DFT results

Formula & Space group & System & Theory & Remark & Result & measured \\
\hline
Al4N3F3 & C2 & (100) surface, 16.4 Å film & r²SCAN & doubtful: it includes the strain energy of another functional's geometry & surface formation energy 1.96 J/m^2 & - \\
GeBi2Te4 & R3m & - & HSE & doubtful: the step to a band edge, which was taken from another method's bands, may not hold here & calculated minimum direct band gap 0.451 eV & GeBi2Te4 (R-3m): band gap = 0.18 eV \\
ordered W0.5Mo0.5Te2 & Cm & - & BLYP & - & directional harmonic mean hole mass ⟨1/mh*⟩⁻¹ 1.369 m0 & - \\
rock salt KF(001) & - & film thickness 16.0 Å & PBE+D4 & - & electron affinity 0.65 eV & - \\
PtNiAl2 & I4/mmm & - & DFT-LDA & - & density of states N(E) averaged over approximately EF ± 0.2 eV 0.407 states/eV per atom & - \\
2H-SnS2 & - & freestanding sheet, 4-layer-thick film & LDA+SOC & - & electron affinity 5.53 eV & SnS2 (P-3m1): electron affinity = 4.16 eV (single crystal, 300 K, slight surface contamination, possible band bending, XPS and IPES) \\
VCrSe2 & P-3m1 & - & GGA-PBEsol & not the ground state & E_f -0.37 eV atom⁻¹ & - \\
Ti2InC & P6_3/mmc & neutral missing carbon atom (v_C), 32 atoms per supercell & GGA-PBEsol & - & mean radial displacement of the defect's first coordination shell (positive outward) 0.074 Å; maximum host-atom displacement 0.076 Å & - \\
Ti2GeO6 & C222 & - & vdW-DF-cx & doubtful: the cell and its end members may not have kept one structure & TiO2–GeO2 mixing energy (P6222 endmembers as reference) -21.44 meV atom⁻¹ & - \\
AuTeI(001) & P2_1/c & film thickness 10.7 Å & r²SCAN & - & average distance from each atom to its closest neighbor 2.639 Å; film thickness measured between the outermost atomic centers 10.98 Å; minimum interatomic distance 2.565 Å & - \\
TiNbSi4 & F222 & - & GGA-PBE & - & cell parameter a 4.823 Å; lattice parameter b 8.343 Å; c-axis lattice parameter 8.621 Å & - \\
RuIr(11-20) & P-6m2 & film thickness 5.4 Å & DFT-LDA & - & work function φ 4.69 eV & - \\